compound & symmetry & case & functional & remark & magnetic moment [μB per atom] \\
\hline
Cs$_4$RuO$_4$ & C2/m, #12 & - & BEEF-vdW & - & 0.22 \\
MgNiN & P4/mmm, #123 & - & r2SCAN & doubtful & 0.27 \\
Ba$_2$SrMnS$_5$O & I4mm, #107 & - & r2SCAN & - & 0.14 \\
L21 MnRh$_2$Al & - & (110) surface plane, 6.3 Å film & PBEsol & - & 1.02 \\
V$_2$Cr$_2$GaSe$_8$ & Imm2, #44 & - & HSE06 & - & 0.69 \\
PrTlTe2 & R-3m & - & PBEsol+U & - & 0.55 \\
Cu3Au-type Mn$_3$Sb & - & (111) surface plane, 6.5 Å film & r2SCAN+rVV10 & - & 3.00 \\
VPt3S4Se4 & Pm & - & vdW-DF & - & 0.08 \\
Pr$_2$Pt$_2$In & - & (100) slab, about 8 Å thick, with La for the outermost Pr & PBEsol & - & 0.43 \\
VPd2Cu & P4/mmm & (110) surface, 3.8 Å film & PBEsol & - & 0.36 \\
MoZnInF$_6$ & P312, #149 & - & HSE12s & - & 0.33 \\
Sr$_2$YCu$_3$O$_6$ & - & (101) slab, about 11 Å thick (on the ordered crystal's own axes), with Au for the outermost Cu & PBEsol & - & 0.00 \\